Calculated properties

PET-OMat-S+D3(BJ) (machine-learned potential) run on Ba2TiSnO6 (space group P4/mmm), +2% biaxial strain parallel to (100) finished: strain energy E_s = 10.37 meV per atom, direction-averaged in-plane stress σ_ip (positive for tension) = 5.894 GPa